MACE-MPA-0 (machine-learned potential) gives a Ga-for-Re substitution (next to 4 S and 2 Se) in ReMoS3Se (Pmm2) (1-in-4 replacement) (remark: doubtful: it includes the strain energy of another functional's geometry) a ΔE_sub of 1.79 eV. r2SCAN+D3(BJ) gives a B-for-Si substitution in CrSiTe3 (R-3) (1-in-6 replacement) a ΔE_sub of 0.80 eV.